Computed values

With HSE06 ΔSCF on r²SCAN geometries, we obtain for a N monovacancy next to a H interstitial defect in 2H-aluminum nitride (charge +2, atom: Al with 3 N at 1.83 to 1.84 Å, 2.0 Å from the defect) (remark: such values missed their lab check, which had only other elements; the H fills the vacancy) an E<sub>B</sub>(Al 2p) − E<sub>B</sub>(Al 2p, perfect crystal) of 1.69 eV. Calculations on Al at the Si position next to S at the O position in α-quartz silica (charge -1, atom: Al with 3 O at 1.71 to 1.73 Å and 1 S at 2.21 Å, part of the defect) with PBEsol ΔSCF on r²SCAN geometries (remark: such values missed their lab check, which had only other elements) yield an Al 2p core-level binding energy shift relative to substitutional Al on the Si site in charge state -1 of 0.08 eV. Calculations on Al at the Ga position next to an O monovacancy in IGZO (InGaZnO<sub>4</sub>) (space group #10) (Ga and Zn ordered in rows, charge +2, on the O site with 1 Ga at 1.94 Å and 3 In at 2.21 to 2.23 Å, atom: Al with 4 O at 1.73 to 1.81 Å, part of the defect) with PBEsol ΔSCF on r²SCAN geometries (remark: such values missed their lab check, which had only other elements) yield an Al 2p core-level binding energy shift relative to substitutional Al on the Ga site in charge state 0 of 0.37 eV. Calculations on Ge at the Al position next to interstitial O in sapphire (alumina) (charge -3, atom: Al with 7 O at 1.83 to 2.35 Å, 1.9 Å from the defect) with HSE06 ΔSCF on r²SCAN geometries (remark: such values missed their lab check, which had only other elements) yield an E<sub>B</sub>(Al 2p) − E<sub>B</sub>(Al 2p, perfect crystal) of -0.83 eV. With r²SCAN ΔSCF on HSE06 geometries, we obtain for an Al atom (bonded to 4 O at 1.71 to 1.81 Å; 2.5 Å from the defect's centre; 4.2 Å into the amorphous Al2O3 from the interface at the N face (000-1) of Al0.25Ga0.75N) at an O vacancy (charge +1; spin moment 1 μB; 3.2 Å into the amorphous Al2O3 from the interface at the N face (000-1) of Al0.25Ga0.75N) in a stack of Al<sub>2</sub>O<sub>3</sub> layer on the (0001) surface of Al<sub>0.25</sub>Ga<sub>0.75</sub>N (remark: atoms' shifts narrowly missed their lab check; one small model of the interface; the glass has partly ordered; the mean of any spin-split line; the frozen core made Al's shifts 12% off in test molecules) an E<sub>B</sub>(Al 2p, with defect) − E<sub>B</sub>(Al 2p, same atom without defect) of 0.15 eV. Calculations on an Al atom (bonded to 4 O at 1.73 to 1.81 Å; 1.8 Å from the defect's centre; 1.5 Å into the amorphous Al2O3 from the interface at the Ga face (0001) of GaN) at an O vacancy (charge +2; 2.7 Å into the amorphous Al2O3 from the interface at the Ga face (0001) of GaN) in a stack of Al<sub>2</sub>O<sub>3</sub> layer on the (0001) surface of GaN with r²SCAN ΔSCF on HSE06 geometries (remark: atoms' shifts narrowly missed their lab check; one small model of the interface; the glass has partly ordered; includes a wider rearrangement of the stack; atoms move off their sites; the frozen core made Al's shifts 12% off in test molecules) yield an Al 2p chemical shift from the average binding energy in the bulk-like region of the amorphous Al<sub>2</sub>O<sub>3</sub> in the absence of the defect of -0.09 eV. With HSE06 ΔSCF, we obtain for an Al atom (bonded to 4 O at 1.71 to 1.85 Å; 2.1 Å from the defect's centre; 0.5 Å into the amorphous Al2O3 from the interface) at an O vacancy (charge +2; 0.5 Å into the amorphous SiO2 from the interface) in a stack of a-Al<sub>2</sub>O<sub>3</sub>/a-SiO<sub>2</sub> stack (remark: atoms' shifts narrowly missed their lab check; one small model of the interface; the frozen core made Al's shifts 12% off in test molecules) an Al 2p chemical shift from the average binding energy in the bulk-like region of the amorphous Al<sub>2</sub>O<sub>3</sub> in the absence of the defect of 2.08 eV. Calculations on an Al atom (bonded to 6 O at 1.83 to 1.97 Å; 5.9 Å into the amorphous Al2O3 from the interface) in a stack of a-Al<sub>2</sub>O<sub>3</sub>/ML-MoS<sub>2</sub> with PBEsol ΔSCF on HSE06+D3(BJ) geometries (remark: atoms' shifts narrowly missed their lab check; one small model of the interface; the frozen core made Al's shifts 12% off in test molecules) yield an Al 2p binding energy shift relative to the average inside the amorphous Al<sub>2</sub>O<sub>3</sub> of -0.38 eV, an initial-state Al 2p CLS (vs. a-Al<sub>2</sub>O<sub>3</sub> interior average) of -0.35 eV and a core-hole screening contribution to the Al 2p shift with respect to the average line in the interior of the amorphous Al<sub>2</sub>O<sub>3</sub> of -0.03 eV. Calculations on an Al atom (bonded to 6 O at 1.84 to 2.18 Å; 4.1 Å into the amorphous Al2O3 from the electrode's outer plane) in a stack of amorphous Al2O3 between TiN(001) electrodes with r²SCAN ΔSCF (remark: atoms' shifts narrowly missed their lab check; one small model of the interface; the stack has a lower, rebuilt form; the shift's zero is unsure by a few tenths of an eV; the frozen core made Al's shifts 12% off in test molecules) yield an Al 2p XPS chemical shift referenced to the average binding energy of amorphous Al<sub>2</sub>O<sub>3</sub> sites 3 to 5.5 Å from the metal of 0.44 eV. With r²SCAN ΔSCF on HSE06 geometries, we obtain for an Al atom (bonded to 5 O at 1.86 to 1.96 Å; 2.5 Å into the amorphous Al2O3 from the interface) in a stack of amorphous Al<sub>2</sub>O<sub>3</sub> on the (-201) surface of β-Ga<sub>2</sub>O<sub>3</sub> (remark: atoms' shifts narrowly missed their lab check; one small model of the interface; the glass has partly ordered; the frozen core made Al's shifts 12% off in test molecules) an Al 2p binding energy shift relative to the average inside the amorphous Al<sub>2</sub>O<sub>3</sub> of 0.45 eV. Calculations on an Al atom (bonded to 3 O at 1.80 to 1.86 Å and 2 Pt at 2.45 to 2.83 Å; 2.2 Å into the amorphous Al2O3 from the electrode's outer plane) in a stack of pair of Pt(111) electrodes separated by amorphous Al<sub>2</sub>O<sub>3</sub> with PBEsol ΔSCF on r²SCAN geometries (remark: atoms' shifts narrowly missed their lab check; one small model of the interface; the shift's zero is unsure by a few tenths of an eV; the frozen core made Al's shifts 12% off in test molecules) yield an Al 2p XPS chemical shift referenced to the average binding energy of amorphous Al<sub>2</sub>O<sub>3</sub> sites 3 to 5.5 Å from the metal of -0.23 eV, an initial-state part of the Al 2p XPS chemical shift, measured from the mean peak position 3–5.5 Å away from the metal in the amorphous Al<sub>2</sub>O<sub>3</sub> of 0.43 eV and a screening contribution to the Al 2p binding energy shift relative to the average at 3–5.5 Å from the metal in amorphous Al<sub>2</sub>O<sub>3</sub> of -0.66 eV. With LAK ΔSCF on r²SCAN geometries, we obtain for an Al atom (bonded to 5 O at 1.77 to 1.98 Å; 3.7 Å into the amorphous Al2O3 from the electrode's outer plane) in a stack of pair of Ru(0001) electrodes separated by amorphous Al<sub>2</sub>O<sub>3</sub> (remark: atoms' shifts narrowly missed their lab check; one small model of the interface; the stack has a lower, rebuilt form; the shift's zero is unsure by a few tenths of an eV; the frozen core made Al's shifts 12% off in test molecules) an Al 2p XPS chemical shift referenced to the average binding energy of amorphous Al<sub>2</sub>O<sub>3</sub> sites 3 to 5.5 Å from the metal of -0.10 eV. With r²SCAN ΔSCF on HSE06 geometries, we obtain for an Al atom (bonded to 4 O at 1.69 to 1.85 Å; 1.8 Å into the amorphous Al2O3 from the interface) in a stack of Al<sub>2</sub>O<sub>3</sub> film on the In-terminated InAs(001) substrate (remark: atoms' shifts narrowly missed their lab check; one small model of the interface; the frozen core made Al's shifts 12% off in test molecules) an Al 2p binding energy shift relative to the average inside the amorphous Al<sub>2</sub>O<sub>3</sub> of -0.20 eV. Calculations on an Al atom (bonded to 3 O at 1.77 to 2.01 Å; 1.6 Å from the defect's centre; 3.7 Å into the amorphous Al2O3 from the interface) at an O vacancy (charge 0; 5.1 Å into the amorphous Al2O3 from the interface) in a stack of a-Al<sub>2</sub>O<sub>3</sub>/a-InGaZnO<sub>4</sub> stack with r²SCAN ΔSCF on HSE06 geometries (remark: atoms' shifts narrowly missed their lab check; one small model of the interface; the frozen core made Al's shifts 12% off in test molecules) yield an E<sub>B</sub>(Al 2p, with defect) − E<sub>B</sub>(Al 2p, same atom without defect) of -1.00 eV. Calculations on an Al atom (bonded to 7 Ti at 2.64 to 2.84 Å, 1 Al at 2.83 Å and 1 Hf at 3.12 Å; bonded to the added Al; in the electrode's outer plane) at Al on Ti's site (in the electrode's outer plane) in a stack of amorphous HfO2 between Ti3AlC(001) electrodes with PBEsol ΔSCF on r²SCAN geometries (remark: atoms' shifts narrowly missed their lab check; one small model of the interface; the stack's own moments are left out; the frozen core made Al's shifts 12% off in test molecules) yield an Al 2p XPS peak shift on the binding-energy scale, measured from the mean position inside the defect-free electrode of -0.41 eV, an initial-state Al 2p CLS vs. the mean electrode-interior line without the defect of -0.32 eV and a final-state (FS) part of the aluminum 2p photoemission shift from the average line inside the electrode before the defect is introduced of -0.09 eV. With HSE06 ΔSCF, we obtain for an Al atom (bonded to 4 O at 1.72 to 1.88 Å; 1.8 Å into the amorphous Al2O3 from the interface) in a stack of Al2O3 on As-terminated In0.5Ga0.5As(001) (remark: atoms' shifts narrowly missed their lab check; one small model of the interface; the alloy is an ordered stand-in; the frozen core made Al's shifts 12% off in test molecules) an Al 2p binding energy shift relative to the average inside the amorphous Al<sub>2</sub>O<sub>3</sub> of -0.56 eV. Calculations on the Al–vacancy pair in diamond (carbon) (charge -3, atom: Al with 6 C at 2.00 Å, part of the defect) with HSE06 ΔSCF on r²SCAN geometries (remark: such values missed their lab check, which had only other elements) yield an Al 2p core-level binding energy shift relative to substitutional Al on the C site in charge state -1 of -1.43 eV. With r²SCAN ΔSCF on HSE06 geometries, we obtain for an Al atom (bonded to 5 O at 1.72 to 2.01 Å; 4.8 Å into the amorphous Al2SiO5 from the interface at the Ga face (0001) of GaN) in a stack of Al<sub>2</sub>SiO<sub>5</sub> layer on the (0001) surface of GaN (remark: atoms' shifts narrowly missed their lab check; one small model of the interface; the frozen core made Al's shifts 12% off in test molecules) an Al 2p binding energy shift relative to the average inside the amorphous Al<sub>2</sub>SiO<sub>5</sub> of 0.06 eV. Calculations on a substitutional Al impurity next to a substitutional P impurity in diamond-cubic germanium (at the measured lattice, charge 0, atom: Al with 1 P at 2.41 Å and 3 Ge at 2.45 to 2.46 Å, part of the defect) with HSE06 ΔSCF on r²SCAN geometries (remark: such values missed their lab check, which had only other elements; one k-point can split like atoms by about 0.3 eV) yield an Al 2p core-level binding energy shift relative to substitutional Al on the Ge site in charge state -1 of 0.69 eV. With HSE06 ΔSCF, we obtain for an Al atom (bonded to 5 O at 1.76 to 1.90 Å; 4.4 Å from the defect's centre; 0.3 Å into the amorphous Al2O3 from the interface) at interstitial H (charge +1; 1.6 Å into the amorphous Al2O3 from the interface) in a stack of a-ZrO<sub>2</sub>/a-Al<sub>2</sub>O<sub>3</sub> stack (remark: atoms' shifts narrowly missed their lab check; one small model of the interface; the frozen core made Al's shifts 12% off in test molecules) an Al 2p chemical shift from the average binding energy in the bulk-like region of the amorphous Al<sub>2</sub>O<sub>3</sub> in the absence of the defect of -0.48 eV. Calculations on an Al atom (bonded to 4 O at 1.76 to 1.83 Å; 3.3 Å from the defect's centre; 3.8 Å into the amorphous Al2O3 from the interface) at interstitial H (charge +1; 1.5 Å into the amorphous Al2O3 from the interface) in a stack of orthorhombic Hf0.5Zr0.5O2(100) on amorphous Al2O3 with PBEsol ΔSCF on HSE06 geometries (remark: atoms' shifts narrowly missed their lab check; one small model of the interface; the alloy is an ordered stand-in; the frozen core made Al's shifts 12% off in test molecules) yield an Al 2p chemical shift from the average binding energy in the bulk-like region of the amorphous Al<sub>2</sub>O<sub>3</sub> in the absence of the defect of 0.18 eV, an Al 2p ΔBE (initial-state part, ref. mean BE inside a-Al<sub>2</sub>O<sub>3</sub> without the defect) of 0.21 eV and a core-hole relaxation contribution to the Al 2p chemical shift vs. the defect-free a-Al<sub>2</sub>O<sub>3</sub> interior average of -0.03 eV. Calculations on Al at the Ti position next to a H interstitial defect in anatase titanium dioxide (space group #141) (charge 0, atom: Al with 6 O at 1.85 to 1.96 Å, part of the defect) with PBEsol ΔSCF on r²SCAN geometries (remark: such values missed their lab check, which had only other elements) yield an Al 2p core-level binding energy shift relative to substitutional Al on the Ti site in charge state -1 of 0.08 eV. Calculations on an Al atom (bonded to 4 O at 1.69 to 1.84 Å; 1.6 Å into the amorphous Al2O3 from the interface) in a stack of Ge(001)–Al<sub>2</sub>O<sub>3</sub> interface with PBEsol ΔSCF on HSE06 geometries (remark: atoms' shifts narrowly missed their lab check; one small model of the interface; the frozen core made Al's shifts 12% off in test molecules) yield an Al 2p binding energy shift relative to the average inside the amorphous Al<sub>2</sub>O<sub>3</sub> of -0.61 eV, an initial-state Al 2p CLS (vs. a-Al<sub>2</sub>O<sub>3</sub> interior average) of -0.30 eV and a core-hole screening contribution to the Al 2p shift with respect to the average line in the interior of the amorphous Al<sub>2</sub>O<sub>3</sub> of -0.31 eV. Calculations on an Al atom (bonded to 6 O at 1.79 to 2.18 Å; 0.8 Å into the amorphous Al2O3 from the interface) in a stack of o-HfO<sub>2</sub>(100)/a-Al<sub>2</sub>O<sub>3</sub> heterostructure with HSE06 ΔSCF (remark: atoms' shifts narrowly missed their lab check; one small model of the interface; the frozen core made Al's shifts 12% off in test molecules) yield an Al 2p binding energy shift relative to the average inside the amorphous Al<sub>2</sub>O<sub>3</sub> of -0.61 eV. With PBEsol ΔSCF on r²SCAN geometries, we obtain for an Al atom (bonded to 4 O at 1.74 to 1.82 Å; 3.0 Å into the amorphous Al2O3 from the electrode's outer plane) in a stack of a-Al<sub>2</sub>O<sub>3</sub> between two TaN(001) contacts (4.8 extra O/nm²) (remark: atoms' shifts narrowly missed their lab check; one small model of the interface; the stack has a lower, rebuilt form; the shift's zero is unsure by a few tenths of an eV; the frozen core made Al's shifts 12% off in test molecules) an Al 2p XPS chemical shift referenced to the average binding energy of amorphous Al<sub>2</sub>O<sub>3</sub> sites 3 to 5.5 Å from the metal of 0.18 eV, an initial-state part of the Al 2p XPS chemical shift, measured from the mean peak position 3–5.5 Å away from the metal in the amorphous Al<sub>2</sub>O<sub>3</sub> of 0.34 eV and a screening contribution to the Al 2p binding energy shift relative to the average at 3–5.5 Å from the metal in amorphous Al<sub>2</sub>O<sub>3</sub> of -0.16 eV. Calculations on an Al atom (bonded to 3 N at 1.88 to 1.89 Å; 1.9 Å from the defect's centre; 1.0 Å into the Al0.25Ga0.75N from the interface at the N face (000-1) of GaN) at an N vacancy (charge 0; spin moment 1 μB; 0.9 Å into the GaN from the interface at the N face (000-1) of GaN) in a stack of fully strained Al<sub>0.25</sub>Ga<sub>0.75</sub>N on (0001) GaN with r²SCAN ΔSCF on HSE06 geometries (remark: atoms' shifts narrowly missed their lab check; one small model of the interface; the alloy is an ordered stand-in; the mean of any spin-split line; includes a move of the unpaired electrons, which photoemission may not show; the frozen core made Al's shifts 12% off in test molecules) yield an E<sub>B</sub>(Al 2p, with defect) − E<sub>B</sub>(Al 2p, same atom without defect) of 0.01 eV. With PBEsol ΔSCF on r²SCAN geometries, we obtain for Al at the Hf position next to F at the O position in HZO (HfZrO<sub>4</sub>) (space group #7) (polar orthorhombic phase, Hf and Zr in alternate (001) planes, charge 0, on the O site with 2 Hf at 2.04 to 2.13 Å and 1 Zr at 2.17 Å, atom: Al with 5 O at 1.89 to 1.98 Å and 1 F at 1.99 Å, part of the defect) (remark: such values missed their lab check, which had only other elements) an Al 2p core-level binding energy shift relative to substitutional Al on the Hf site in charge state -1 of 0.30 eV. Calculations on an Al atom (bonded to 6 O at 1.81 to 2.02 Å; 2.1 Å into the amorphous Al2O3 from the interface) in a stack of a-Al<sub>2</sub>O<sub>3</sub>/a-InGaZn<sub>4</sub>O<sub>7</sub> stack with HSE06 ΔSCF (remark: atoms' shifts narrowly missed their lab check; one small model of the interface; the frozen core made Al's shifts 12% off in test molecules) yield an Al 2p binding energy shift relative to the average inside the amorphous Al<sub>2</sub>O<sub>3</sub> of -0.45 eV.